DFT results

With DFT-r2SCAN, we obtain for TiTaCr in Cmmm, orthorhombic a magnetic moment of 0.25 μ_B/atom. With DFT-r2SCAN, we obtain for ScZrN in I-4m2, tetragonal a magnetic moment of 0.00 μ_B/atom. With r2SCAN+U, we obtain for LuMnBO5 in P2_1/c, monoclinic a magnetic moment of 0.00 μ_B/atom. Calculations on SiO2 in Pa-3 with r2SCAN0 yield a magnetic moment of 0.00 μ_B/atom.